formula; symmetry; functional; remark; ΔE_f [eV per atom]
VHf2SeS5; Cm; rVV10; -; -1.34
Cu4BaP2; C2/m; HSE06; doubtful: it includes the strain energy of another functional's geometry; -0.47
ScLa3N2O3; Cm; r2SCAN; -; -2.69
Ag2MgGeS4; Pmn2_1; revTPSS; doubtful: it includes the strain energy of another functional's geometry; -0.49
Bi4Pt2Rb3Cs; Amm2; SCAN+rVV10; doubtful: it includes the strain energy of another functional's geometry; -0.42
Sb3AsTe3; Pm; r²SCAN+D3(BJ); doubtful: it includes the strain energy of another functional's geometry; -0.04
Hf8C4N; R-3m; r2SCAN; -; -1.06
InBa2Te4; P2_1/m; PBEsol; -; -1.10
RhZr4Ge; I422; SevenNet-0 (machine-learned potential); -; -0.60
Al4GaAg3Ba2; P-4m2; PBEsol; -; -0.27
TiZr3Mg4O12; P-1; LDA; doubtful: it includes the strain energy of another functional's geometry; -3.40
CdZnK6H10; I-42m; PBEsol+D3; -; -0.34